formula	space group	case	method	remark	result
NiSi2	Fm-3m	W randomly substituted for Ni, 5.8 defects per 100 lattice sites, i.e. 17% of the Ni sublattice, static lattice, directionally averaged	LDA + Kubo-Greenwood on PBEsol geometries	-	residual (zero-temperature) resistivity 136 μΩ cm; residual electrical resistivity normalized by defect concentration 23 μΩ cm per % of sites
RuAl	Pm-3m	randomly placed Ga atoms on Al sites, 25.0 per 100 lattice sites, or 50% of the Al sites, atoms at rest, averaged over directions	LDA + Kubo-Greenwood on PBEsol geometries	-	residual (zero-temperature) resistivity 4.3 μΩ cm; residual electrical resistivity normalized by defect concentration 0.17 μΩ cm per % of sites
amorphous solid W60B15N25	-	prepared by melt quenching, static atoms	PBEsol + Kubo-Greenwood	the same calculation in r2SCAN missed its lab check on glasses; some light atoms bonded to each other; a learned potential made the glass	ρ(T → 0) 177 μΩ cm
Ir	Fm-3m	randomly placed V atoms on Ir sites, 2.9 per 100 lattice sites, atoms at rest, averaged over directions	LDA + Kubo-Greenwood on PBEsol geometries	spin-orbit coupling, which is left out, would probably raise it	residual (zero-temperature) resistivity 6.4 μΩ cm; residual electrical resistivity normalized by defect concentration 2.2 μΩ cm per % of sites
Mo	Im-3m	randomly placed Ge atoms on Mo sites, 12.0 per 100 lattice sites, atoms at rest, averaged over directions	LDA + Kubo-Greenwood on PBEsol geometries	-	residual (zero-temperature) resistivity 88.7 μΩ cm; residual electrical resistivity normalized by defect concentration 7.4 μΩ cm per % of sites
TiSi2	Fddd	randomly placed Ru atoms on Ti sites, 11.9 per 100 lattice sites, or 36% of the Ti sites, atoms at rest, averaged over directions	r²SCAN + Kubo-Greenwood on PBEsol geometries	the true value may be far higher, owing to localization	residual (zero-temperature) resistivity 343 μΩ cm; residual electrical resistivity normalized by defect concentration 29 μΩ cm per % of sites
NiAl	Pm-3m	Cl randomly substituted for Ni, 11.8 defects per 100 lattice sites, i.e. 24% of the Ni sublattice, static lattice, directionally averaged	PBEsol + Kubo-Greenwood	the lattice partly rebuilt itself on relaxing; a cell changed shape, which a film might not allow	residual (zero-temperature) resistivity 182 μΩ cm; residual electrical resistivity normalized by defect concentration 15 μΩ cm per % of sites
Al	Fm-3m	randomly placed F atoms on Al sites, 2.9 per 100 lattice sites, atoms at rest, averaged over directions	r²SCAN + Kubo-Greenwood on PBEsol geometries	many defects may have changed form on relaxing	residual (zero-temperature) resistivity 9.4 μΩ cm; residual electrical resistivity normalized by defect concentration 3.3 μΩ cm per % of sites
amorphous solid Ru30W45N25	-	prepared by melt quenching, static atoms	LDA + Kubo-Greenwood on PBEsol geometries	the same calculation in r2SCAN missed its lab check on glasses; a learned potential made the glass	ρ(T → 0) 166 μΩ cm
Ru	P63/mmc	Re randomly substituted for Ru, N_defects/N_sites = 6.2/100, static ions, directional average	r²SCAN + Kubo-Greenwood on PBEsol geometries	-	residual (zero-temperature) resistivity 3.7 μΩ cm; residual electrical resistivity normalized by defect concentration 0.59 μΩ cm per % of sites
NiSi	Pnma	Ag randomly substituted for Ni, 12.0 defects per 100 lattice sites, i.e. 24% of the Ni sublattice, static lattice, directionally averaged	PBEsol + Kubo-Greenwood	-	residual (zero-temperature) resistivity 20.6 μΩ cm; residual electrical resistivity normalized by defect concentration 1.7 μΩ cm per % of sites
Al3Ti	I4/mmm	randomly placed interstitial C atoms, D022 structure, 6.2 per 100 lattice sites, atoms at rest, averaged over directions	LDA + Kubo-Greenwood on PBEsol geometries	not checked against measurements; the extrapolation to zero broadening is over 20% unsure	residual (zero-temperature) resistivity 60.7 μΩ cm; residual electrical resistivity normalized by defect concentration 9.7 μΩ cm per % of sites
amorphous Ru35Mo65	-	melt-quenched, atoms at rest	LDA + Kubo-Greenwood on PBEsol geometries	the same calculation in r2SCAN missed its lab check on glasses; not fully relaxed; a learned potential made the glass	ρ(T → 0) 98.8 μΩ cm
Al3Sc	Pm-3m	Nb randomly substituted for Sc, 12.0 defects per 100 lattice sites, i.e. 48% of the Sc sublattice, static lattice, directionally averaged	r²SCAN + Kubo-Greenwood on PBEsol geometries	-	residual (zero-temperature) resistivity 48.4 μΩ cm; residual electrical resistivity normalized by defect concentration 4.0 μΩ cm per % of sites
amorphous solid W72Si18C10	-	prepared by melt quenching, static atoms	PBEsol + Kubo-Greenwood	the same calculation in r2SCAN missed its lab check on glasses; a learned potential made the glass	ρ(T → 0) 155 μΩ cm
CoSi2	Fm-3m	Sb randomly substituted for Si, 12.1 defects per 100 lattice sites, i.e. 18% of the Si sublattice, static lattice, directionally averaged	LDA + Kubo-Greenwood on PBEsol geometries	the extrapolation to zero broadening is over 20% unsure	residual (zero-temperature) resistivity 17.9 μΩ cm; residual electrical resistivity normalized by defect concentration 1.5 μΩ cm per % of sites